Simulation summary

r2SCAN meta-GGA run on tetragonal perovskite KNbO3 finished: net magnetic moment = 0.00 μB per atom
r2SCAN+rVV10 run on trigonal BaMn2Bi2 (No. 164) finished: calculated band gap = 0.39 eV